DFT results

LDA gives orthorhombic Pd5Sn (space group Pmmn) (remark: doubtful: it includes the strain energy of another functional's geometry) a ΔEf of -0.35 eV atom⁻¹.

PBEsol gives Be2Ge2P3Sb (space group C2) a lowest q = 0 optical phonon frequency ν_opt (minus sign if imaginary) of 102.1 cm-1.

PBEsol gives orthorhombic CoPtZnO4 (space group Imma) a density of states N(E) averaged over approximately EF ± 0.4 eV of 0.547 states/eV per atom and a maximum local spin moment of 2.487 μB.

SCAN predicts that kotulskite (PdTe) (space group P63/mmc) (+3.38% shear strain between [0001] and [1-100]) has a calculated bandgap of 0.00 eV. In the lab, unstrained PdTe (NiAs type, P63/mmc) shows a band gap of 0 eV (a metal, no gap).

HSE06 gives monoclinic Fe5Sn (space group C2/m) (magnetic ordering: ferromagnetic) (remark: doubtful: it includes the strain energy of another functional's geometry) a ΔEf of -0.02 eV atom⁻¹.

PBEsol gives tetragonal TaVCo4Mo2 (space group P-4m2) a ΔEf of 0.09 eV atom⁻¹.

LDA predicts that monoclinic FeIr2 (space group C2/m) (UUD spin structure) has a magnetic moment per atom of 0.08 μ_B/atom.

rVV10 gives orthorhombic CH2ClI (space group Pna21) (at 4 GPa) a me* of 1.05 mₑ.

HSE06+D3(BJ) gives C16H6N4O4 (space group P21) (remark: without LO-TO splitting) a highest-frequency Γ mode without LO–TO splitting of 3287 cm-1.

r²SCAN gives monoclinic SrGeSb2O8 (space group C2/m) a D_calc of 5.155 g cm⁻³, a mean nearest-neighbor separation of 1.928 angstrom, a unit-cell parameter a of 8.154 angstrom, a unit-cell edge length b of 5.660 angstrom, a lattice constant c of 7.436 angstrom and an interaxial angle β in the conventional cell of 93.32 degrees.

MGGAC predicts that trigonal GaAl2As3 (space group P3m1) has a calculated direct band gap of 2.470 eV.

TPSSh predicts that AgC2N3 (space group Cmcm) (+1% uniaxial strain along [001]) has a calculated bandgap of 3.75 eV.

vdW-DF-C09 gives cubic Pb3ZnTe4 (space group P-43m) a ΔEf of -0.07 eV atom⁻¹.

HSE06 predicts that In2CoAu3Sn3 (space group P3m1) (remark: not the ground state) has a density of states N(E) averaged over approximately EF ± 0.2 eV of 0.283 states/eV per atom, an electron spin polarization in an energy window around EF of -8.13 % and a maximum local spin moment of 2.568 μB.

r²SCAN gives orthorhombic PbCl2 (shear strain of +0.75% between the [010] and [100] directions) (remark: without LO-TO splitting) a highest-frequency Γ mode without LO–TO splitting of 223 cm-1.

r²SCAN gives Hf5TiC2N4 (space group C2/m) (+1.5% biaxial strain in the (001) plane, other dimensions held) a density of states N(E) averaged over approximately EF ± 0.4 eV of 0.281 states/eV per atom, an E_strain of 10.31 meV per atom and an average in-plane stress (σxx + σyy)/2 (tensile > 0) of 9.476 GPa.